Formula, Symmetry, System, Functional, Remark, ω_max(Γ) [cm⁻¹]
trigonal GeSSe, #156, -, MACE-MPA-0+D3(BJ) (machine-learned potential), without LO-TO splitting, 323
tetragonal Cd2SeTe, #115, "(001) biaxial strain, ε = +1%", Stillinger-Weber (force field), without LO-TO splitting, 240
trigonal HfZrS3Se, #156, "[0001] axis strained by +2%, remaining dimensions unchanged", MACE-MPA-0+D3(BJ) (machine-learned potential), without LO-TO splitting, 322
monoclinic HfSi5N8, #6, -, GFN1-xTB (tight binding), without LO-TO splitting, 964